Computed values

Q: What does r2SCAN + one-dimensional multiphonon theory with HSE06 coupling give for substitutional Pd on the Si site (Pd_Si) in beta-Si3N4 (space group #176) (N↑ − N↓ equivalent to 2 μB at q = 0 and 3 μB at q = -1) (remark: the spin is unsure; a lower electronic state was found; other routes probably dominate; such values missed their lab check badly, and real capture can be far faster)?
A: The direct multiphonon capture cross-section at 300 K (hole capture at charge -1) is 1.3e-15 cm².

Q: What does r2SCAN+rVV10 give for Nd-doped polar orthorhombic HfO2 (Pca2₁) with Nd on 6.25% of cation sites and charge-compensating vacancies on 1.56% of O sites ((111) film with ε_xx = ε_yy = 0% in the film plane, one quasirandom Hf30Nd2O63 supercell, monodomain, index 1 for the long axis, index 3 for the polarization direction relative to fluorite) (remark: not checked against measurements)?
A: The elastic constant C44 is 92 GPa, the elastic constant C55 is 85 GPa and the elastic constant C66 is 122 GPa.

Q: What does HSE06 (partly with r2SCAN force constants) + T-matrix and Boltzmann transport give for substitutional Bi on the Ga site (Bi_Ga) in alpha-GaN (electrically neutral, 1x10^20 defects/cc) (remark: the same calculation in r2SCAN missed its lab check)?
A: The mean phonon-defect scattering rate from the mass change alone (1 THz) is 0.20 ns⁻¹, the mean phonon-defect scattering rate from the mass change alone (1.5 THz) is 1.3 ns⁻¹, the mean phonon-defect scattering rate from the mass change alone (2 THz) is 6.2 ns⁻¹, the mean phonon-defect scattering rate from the mass change alone (3 THz) is 130 ns⁻¹, the mean phonon-defect scattering rate from the mass change alone (4 THz) is 77 ns⁻¹ and the mean phonon-defect scattering rate from the mass change alone (6 THz) is 35 ns⁻¹.

Q: What does r2SCAN give for an O atom (bonded to 2 Ga and 1 Zn; 2.72 Å from the defect) at interstitial H (charge +1; as a hydroxyl; nearest metals Ga at 2.3 Å, Zn at 2.4 Å, Zn at 2.7 Å, Zn at 2.7 Å and Ga at 3.2 Å) in amorphous In-Ga-Zn-O (In:Ga:Zn = 1:3:2) (remark: such values missed their lab check; a learned potential made the glass)?
A: The quadrupole coupling C_Q of ¹⁷O is 3.51 MHz and the field-gradient asymmetry η is 0.40.